Computed values

Compound  Space group  Case  Functional  C33 [GPa]  C44 [GPa]  Voigt-Reuss-Hill Poisson ratio ν_VRH  Polycrystalline longitudinal elastic wave velocity vl [km s⁻¹]  Transverse wave speed cT in a polycrystalline solid [km s⁻¹]  Elastic Debye temperature θD [K]
MgPd5Sn  P4/mmm  -  hybrid DFT (HSE06)  165.7  64.61  0.345  4.487  2.181  284.1
Cd2MgSSe2  P-3m1  -  DFT (r2SCAN)  123.6  37.52  0.276  4.659  2.592  309.9
Rh2Al2Si  P-3m1  constrained to the Co2Al2Si lattice  DFT-PBEsol  519.1  122.1  0.354  7.941  3.772  542.3
Cd3ZnSe2Te2  R3m  -  DFT-PBEsol  80.93  14.41  0.346  3.517  1.708  184.7